First-principles data

CGeMoZr (space group P$\bar{6}$m2, no. 187)
functional: PBEsol
magnetization M: 0.00 μ_B/atom

BaGeNb2O12Th2 (space group C2/c), temperature: 600
functional: Boltzmann equation in r²SCAN
r2SCAN Boltzmann-equation mean phonon linewidth relative to frequency at 600 K: 8.26 %

CuNbO$_3$ (space group R3c, no. 161), gap: HSE06, wavelength: 193, period: 100, width: 30, height: 150
functional: an index that was given by hand
remark: with an index that was given by hand
extinction ratio of the wire grid at 193 nm: 45.1 dB
wire grid polarizer transmission (193 nm): 28 %
index of refraction of the film at 193 nm: 2.24
film extinction coefficient at 193 nm: 1.11

BRh$_6$Sc$_2$(110) (space group Fm$\bar{3}$m, no. 225)
functional: r2SCAN
work function φ: 4.20 eV